First-principles data

Formula, Case, Functional, Remark, Mean length of the stretching bonds [Å], Cartesian force constant between the bond's two atoms (along the bond) [eV/Å²]
α-cristobalite SiO2(101) with 4.9 single silanols per nm², "band of the Si-H stretch of SiH2 bonded to N and O (2 modes per cell) at the reacting site after the step O-SiMe3* + SiH2(NEt2)2 → O-SiH2(NEt2)* + SiMe3(NEt2) (earlier: SiMe3(NMe2) binds at O-H and loses NMe2 as HNMe2), 1.6 nm² cell", r2SCAN+rVV10, the product may have lower forms, 1.482, 16.6